AuAlS2 (R-3m) by HSE06+BSE -> refractive index at 589 nm with excitons 3.057
LiZrNO (Pmmn), at the lattice parameters of LiTiNO by HSE (remark: doubtful: a control may not isolate what it is meant to, or may not be quite as described) -> computed smallest direct gap 1.857 eV
omega-Nb by HISS -> density of states within about 0.4 eV of the Fermi level 0.748 states/eV per atom, highest zone-centre vibration of the computed cell 274.2 cm⁻¹
Mg2Pd2Zn (Immm) by r²SCAN -> energy of formation -0.55 eV per atom
Ga5P4Sb (R3m) by GFN1-xTB (tight binding) -> lowest optical phonon at the zone centre (negative if imaginary) 28.23 cm⁻¹
SnO (Pca21), under 4 GPa by HISS (remark: doubtful: the cell's symmetry or starting geometry may have kept it from a lower structure) -> computed smallest direct gap 2.542 eV [expt.: SnO (P4/nmm) at ambient pressure: smallest direct gap 2.5 eV]
RbKInF5 (Pmmm) by r²SCAN+D3(BJ)-ATM -> lowest optical phonon at the zone centre (negative if imaginary) -29.25 cm⁻¹, mean electronic relative permittivity 1.914, long-wavelength refractive index (mean over directions) 1.383
ZnGa2Se4 (P-42m) by PET-OMAD-S+D3(BJ) (machine-learned potential) -> lowest optical phonon at the zone centre (negative if imaginary) 75.71 cm⁻¹
Ba2PtCu (R3m) by GGA-PBEsol -> resistivity times mean free path, ρλ (mean over directions) 17.97 10⁻¹⁶ Ω m², resistivity times mean free path, ρλ (in the basal plane) 17.32 10⁻¹⁶ Ω m², resistivity times mean free path, ρλ (along c) 19.44 10⁻¹⁶ Ω m², Poisson's ratio (Hill average) 0.333
Zn3Si5 (R-3m) by GGA-PBEsol -> volume 15.5 Å³ per atom
SrPb2Se3 (P-3m1) by PET-MAD-S 1.6 (machine-learned potential) -> lowest optical phonon at the zone centre (negative if imaginary) 40.51 cm⁻¹, mean lattice thermal conductivity at 300 K 1.069 W/(m K), lattice thermal conductivity across the c axis at 300 K 1.101 W/(m K), lattice thermal conductivity along the c axis at 300 K 1.006 W/(m K), mean lattice thermal conductivity at 300 K with a single isotope of each element 1.071 W/(m K)
Si3C (P-3m1) by r²SCAN -> lattice constant a 3.404 Å, lattice constant c 11.73 Å, density 2.715 g/cm³, mean distance to the nearest neighbour 2.024 Å, shortest distance from C to its first shell of neighbours 1.912 Å, longest distance from C to its first shell of neighbours 2.041 Å